Simulation summary

compound	symmetry	functional	EFG tensor eigenvalue Vzz for Mn [×10²¹ V/m²]	(Vxx − Vyy)/Vzz at the Mn site	Mn NQCC (absolute value) [MHz]	highest pure quadrupole resonance frequency of manganese [MHz]
tetragonal Ta4MnFe3	P4/mmm, No. 123	DFT-r2SCAN	-0.19	0.00	1.55	0.466